First-principles data

When the (110) surface of CdSiN2 (I-42d) is calculated with r²SCAN, the surface energy is 1.99 J/m2.
When the (101) surface of AgZn2AlO4 (I-42m) is calculated with r²SCAN, the surface energy is 0.95 J/m2.
When the (01-18) surface of Na5Ag2Tl5 (R-3m, #166) (terminated at a different atomic plane) is calculated with r²SCAN, the surface energy is 0.43 J/m2.
When the (010) surface of Y3AgN (Imma, #74) is calculated with r²SCAN, the surface energy is 1.17 J/m2.
When the (151) surface of MnNi3Ga (Cmmm, #65) is calculated with r²SCAN, the surface energy is 1.83 J/m2.
When the (221) surface of Nb11W5 (Pm-3m, #221) is calculated with r²SCAN, the surface energy is 2.83 J/m2.
When the (331) surface of Ti2Ni (Fd-3m, #227) is calculated with r²SCAN, the surface energy is 2.24 J/m2.
We ran r²SCAN on the (001) surface of ScMg2Zn (I4/mmm) and found that its surface energy is 1.01 J/m2.
We ran r²SCAN on the (221) surface of Nb4CoSi (P4/mcc) (no spin) and found that its surface energy is 2.71 J/m2.
When the (011) surface of NiCrO4·H2O (C2/c) is calculated with r2SCAN+U, the surface energy is 0.49 J/m2.
When the (010) surface of Sr2Ga3 (Cmcm, #63) is calculated with r2SCAN+rVV10, the surface energy is 0.49 J/m2.
When the (10-1) surface of Sc6SbSe4 (C2/m, #12) is calculated with r²SCAN, the surface energy is 0.52 J/m2.
We ran r²SCAN on the (001) surface of NbPd7 (I4/mmm, #139) and found that its surface energy is 1.62 J/m2.
We ran r2SCAN+rVV10 on the (111) surface of Ga4Sb3As (P-43m, #215) (remark: may be polar) and found that its surface energy is 0.90 J/m2.
When the (100) surface of NaInTe2 (I4/mcm, #140) is calculated with r²SCAN, the surface energy is 0.15 J/m2.
When the (10-1) surface of Ca11Al14O32 (C2) is calculated with r²SCAN (remark: perhaps lowered by a distortion), the surface energy is 1.71 J/m2.
When the (10-12) surface of GaHf3N2 (P6_3/mmc, #194) is calculated with r²SCAN, the surface energy is 1.95 J/m2.
We ran r²SCAN on the (023) surface of pseudobrookite-type MgTi2O5 and found that its surface energy is 0.87 J/m2.
When the (01-11) surface of trigonal Y2O2S is calculated with r2SCAN+rVV10, the surface energy is 0.98 J/m2.
We ran r²SCAN on the (100) surface of In2AsP (P-4m2, #115) and found that its surface energy is 0.64 J/m2.
We ran r²SCAN on the (100) surface of Tb6ScS8 (Fm-3m, #225) and found that its surface energy is 0.69 J/m2.
When the (001) surface of Ca2TiO4 (Pbam, #55) is calculated with r²SCAN, the surface energy is 1.05 J/m2.
We ran r2SCAN+rVV10 on the (11-20) surface of Ta7W (R-3m, #166) and found that its surface energy is 3.00 J/m2.
We ran r²SCAN on the (211) surface of SrMg2Au4 (I4/mmm, #139) and found that its surface energy is 0.81 J/m2.